Computed values

According to B2GP-PLYP-D3(BJ)//ωB97X-D3(BJ), the gas-phase dissociative electron attachment e⁻ + Zr(MeCp)2Me(OMe) → Zr(MeCp)2(OMe) + CH3⁻ (remark: not checked against measurements) has a thermochemical threshold E_th(0 K) of 2.58 eV.